formula	measured	theory	κph,a (300 K, r2SCAN BTE) [W m-1 K-1]	κph(300 K) parallel to b from the Peierls–Boltzmann equation at the r²SCAN level [W m-1 K-1]	lattice thermal conductivity κL in the c direction at 300 K from the phonon BTE with the r2SCAN functional [W m-1 K-1]	cutoff MFP giving half of the total lattice thermal conductivity at 300 K by the BTE with the r2SCAN meta-GGA [nm]	isotopically pure average lattice thermal conductivity at 300 K (r2SCAN, BTE) [W m-1 K-1]	proportion of heat-carrying phonon scattering due to four-phonon interactions in an r2SCAN BTE calculation at 300 K [%]
27R-SiC	SiC (4H, P63mc): thermal conductivity 345 W/(m K) (single crystal, along c, 300 K, semi-insulating); SiC (6H, P63mc): thermal conductivity 490 W/(m K) (single crystal, in the basal plane, 300 K, high purity)	r²SCAN	398.86	398.86	302.85	658.3	413.94	1.2